Calculated properties

germanium diiodide (P-3m1, No. 164), freestanding sheet, number of layers: 4 / HSE12s / ionization potential: 6.23 eV
TlIn3Sc4O8 (Pm, No. 6) / SevenNet-l3i5+D3(BJ) (machine-learned potential) / aggregate shear-wave velocity V_S: 1.773 km s⁻¹ / θ_D from the mean sound velocity: 229.1 K
Ni2AgCuAl6 (P3m1, No. 156), neutral V(Al) (next to 1 Ag, 6 Al and 4 Ni), 40-atom supercell, referenced to the pure elements / HSE06 (remark: doubtful: it includes the strain energy of another functional's geometry) / formation energy E_f: 2.17 eV
TiSn2PtSe8 (P1, No. 1) / r²SCAN+rVV10 / electronic density of states near the Fermi level (within about 0.4 eV): 0.234 states/eV per atom
LaPdSi (11-20) surface (P63/mmc, No. 194), 4.2 Å thick film / HSE12s (remark: doubtful: it includes the strain energy of another functional's geometry) / surface formation energy: 1.31 J/m2
SrMgPd2Ga (I-4m2), (100) surface, 6.3 Å film / HISS+SOC / electronic density of states near the Fermi level (within about 0.2 eV): 0.451 states/eV per atom
Ta7WC4 (Pm, No. 6), vanadium-on-Ta substitution (site 5 of 7), 1 out of 14 / HSE06 / substitution energy E_sub: 0.50 eV
ordered YAs0.5Sb0.5 (11-20) surface (P63/mmc, No. 194), 10.4 Å thick film / r2SCAN / electronic density of states near the Fermi level (within about 0.2 eV): 0.174 states/eV per atom